Al<sub>4</sub>B<sub>3</sub>P<sub>3</sub>As<sub>4</sub> (space group R3m, No. 160), +1.5% [0001] uniaxial strain | r2SCAN | computed smallest valence-to-conduction band gap at the same k-point 0.811 eV